Compound; Case; Functional; Remark; Conversion-step reaction energy (negative = exothermic) [eV]
bare anatase TiO2(101); reaction Ti* + NbCl5(g) → [1 Nb in Ti's place, with 1 Cl adsorbed]* + TiCl4(g) at a top Ti atom (originally bonded to 5 O), 1.55 nm² cell; r2SCAN+rVV10; not checked against measurements; -0.91
bare CaO(100); reaction Ca* + ZrCl4(g) → [1 Zr in Ca's place, with 2 Cl adsorbed]* + CaCl2(g) at a top Ca atom (originally bonded to 5 O), 1.37 nm² cell; r2SCAN+rVV10; not checked against measurements; -2.26
clean SnO₂(110) (rutile); reaction Sn* + 2 Zn(CH3)2(g) → [2 Zn in Sn's place]* + Sn(CH3)4(g) at a top Sn atom (originally bonded to 5 O), surface area of 1.29 nm² per cell; ωB97M-V//r2SCAN+rVV10; "not checked against measurements; sensitive to the slab's thickness"; -1.97
clean GeO₂(110) (rutile); reaction Ge* + SiCl4(g) → [1 Si in Ge's place]* + GeCl4(g) at a top Ge atom (originally bonded to 5 O), surface area of 1.43 nm² per cell; rev-vdW-DF2//r2SCAN+rVV10; "not checked against measurements; sensitive to the slab's thickness"; -1.29
amorphous SiO₂ presenting 1.4 free OH per nm²; reaction Si* + SnCl4(g) → [1 Sn in Si's place]* + SiCl4(g) at a top Si atom (originally bonded to 4 O), surface area of 1.45 nm² per cell; rev-vdW-DF2//r2SCAN+rVV10; "not checked against measurements; another Si also takes a fifth neighbour, which the equation doesn't show; one patch of a glass that a learned potential made; the site is in a strained three-membered ring; the surface is metastable, as it has a lower form"; 2.27
clean (100) surface of MgO; reaction Mg* + TaF5(g) → [1 Ta in Mg's place, with 3 F adsorbed]* + MgF2(g) at a top Mg atom (originally bonded to 5 O), surface area of 1.41 nm² per cell; rev-vdW-DF2//r2SCAN+rVV10; not checked against measurements; 0.18
adsorbate-free Y₂O₃(111) (bixbyite); reaction Y* + 2 Zn(CH3)2(g) → [2 Zn in Y's place, with 1 CH3 adsorbed]* + Y(CH3)3(g) at a top Y atom (originally bonded to 5 O), surface area of 1.94 nm² per cell; rev-vdW-DF2//r2SCAN+rVV10; not checked against measurements; 5.03